Calculated properties

Compound & System & Theory & Remark & Result \\
\hline
Mn dopant at the coincident-lattice interphase boundary between Rh(111) and body-centred cubic Ta(110) & interfacial solute density of one atom per 0.75 nm², 6:5 surface cells in coincidence at 19.5°, tantalum layer strained by -0.4% and -2.4% & r2SCAN & not checked against measurements; an idealized interface, with no sites tried inside the Ta & ΔE$_{seg}$ for the most stable segregation site, bulk Rh substitutional reference (negative = attractive) -0.08 eV \\
Zr at the coincidence-lattice interface between Rh(111) and Si-terminated 3C-SiC(111) & area per solute 0.75 nm², supercell with 4:3 surface cells, rotation angle 30°, in-plane strains in SiC of 0.7% and 0.7% & r2SCAN & not checked against measurements; an idealized interface, with no sites tried inside the SiC & ΔE$_{seg}$ for the most stable segregation site, bulk Rh substitutional reference (negative = attractive) -0.31 eV \\
Ru at the Σ7 symmetric tilt GB with (321) boundary plane and [$\bar{1}$11] rotation axis in fcc Rh & solute on the Rh site 1.9 Å away from the interface plane, boundary area of 0.81 nm² per solute atom & r2SCAN & this method missed its lab check & solute segregation energy, referenced to a substitutional site in bulk Rh (negative values favour segregation) 0.05 eV \\
Co at the coincidence interface of Rh(111) with two sheets of graphene & substituting on the most open Rh site, one solute atom per 0.81 nm², matched at 13:16 surface cells, rotated by 13.9°, graphene strained by -1.6% and -1.6% & r2SCAN+rVV10 & not checked against measurements; an idealized interface, with no sites tried inside the graphene & solute segregation energy, referenced to a substitutional site in bulk Rh (negative values favour segregation) -0.11 eV \\
Ti at the coincidence boundary between Rh (111) and TiN (001) & area per solute 1.00 nm², supercell with 16:11 surface cells, rotation angle 4.3°, in-plane strains in TiN of 2.4% and -0.8% & r2SCAN & not checked against measurements; an idealized interface, with no sites tried inside the TiN & ΔE$_{seg}$ for the most stable segregation site, bulk Rh substitutional reference (negative = attractive) -0.14 eV \\
tungsten at the coherent heterophase boundary joining the (111) plane of rhodium to the (0001) plane of ruthenium & substituted for Rh at a distance of 3.3 Å from the interface, solute areal density 1/(0.75 nm²), lattice-matched with 1:1 surface cells at a relative rotation of 0°, Ru lattice strained -0.6% and -0.6% & r2SCAN & not checked against measurements; an idealized interface, with no sites tried inside the Ru & solute segregation energy, referenced to a substitutional site in bulk Rh (negative values favour segregation) 0.19 eV \\
Mg segregant at the coincidence interface between Rh(111) and β-Si$_{3}$N$_{4}$(0001) & substituting for Rh 0.8 Å from the interface plane, one solute atom per 1.56 nm², matched at 25:3 surface cells, rotated by 30°, Si$_{3}$N$_{4}$ strained by 2% and 2% & r2SCAN & not checked against measurements; an idealized interface, with no sites tried inside the Si3N4 & solute segregation energy, referenced to a substitutional site in bulk Rh (negative values favour segregation) -0.58 eV \\
Zr at the coincidence interface of Rh(111) with Al-terminated α-Al2O3(0001) & substituting on the most open Rh site, one solute atom per 0.75 nm², matched at 3:1 surface cells, rotated by 30°, Al2O3 strained by -2.2% and -2.2% & r2SCAN & not checked against measurements; an idealized interface, with no sites tried inside the Al2O3; the cell's two interfaces act on each other across the thin layer; a lower structure may exist; a lower, rearranged form isn't counted; the host has moments that may be an artifact & solute segregation energy, referenced to a substitutional site in bulk Rh (negative values favour segregation) -0.37 eV \\
Zn segregant at the N-terminated Rh(111)/WC-type TaN(0001) coincidence interface & substituting for Rh 0.8 Å from the interface plane, one solute atom per 1.00 nm², matched at 16:13 surface cells, rotated by 13.9°, TaN strained by 1.5% and 1.5% & r2SCAN & not checked against measurements; an idealized interface, with no sites tried inside the TaN & solute segregation energy, referenced to a substitutional site in bulk Rh (negative values favour segregation) -0.26 eV \\